{"compound": "Si44O66 model of amorphous SiOₓ with x = 1.5", "system": "reaction Si-Si + HCl → Si-Cl + H-Si of one molecule with one Si-Si bond, at one 2.42 Å bond picked for a low product, with the attacked Si bonded to 2 O and 2 Si, and the leaving Si to 2 O and 2 Si at angles of 102°, 111° and 117° to the bond", "method": "r²SCAN on r²SCAN+rVV10 geometries", "remark": "the same calculation in r2SCAN+rVV10 missed its lab check on reaction energies; the glass is a bond-switching model", "ΔEr with respect to the isolated gas molecule and the empty glass host (exothermic if < 0) [eV]": -0.88}